Crystal & Symmetry & Case & Theory & Remark & Result \\
\hline
potassium tetrafluorozincate & I4/mmm & point defect Oᵢ⁰, 35-atom cell, from the pure elements & DFT-PBEsol & - & ΔE$_{f}$ 2.29 eV \\
GaAuCa & Imm2 & (100) surface, 9.0 Å thin film & DFT-PBEsol & - & D(E) averaged from about 0.2 eV below to about 0.2 eV above E$_{F}$ 0.535 states/eV per atom \\
Al$_{2}$FeMn & Fm-3m & neutral Fe-on-Al antisite, periodic cell with 32 atoms & HISS & doubtful & net magnetic moment of the simulation cell (spin only) 52.24 μB \\
Cu$_{3}$K$_{2}$CsSb$_{2}$ & R-3m & neutral Sb vacancy, periodic cell with 32 atoms & DFT-PBEsol & doubtful & net magnetic moment of the simulation cell (spin only) 0.494 μB; largest atomic spin magnetic moment 0.018 μB \\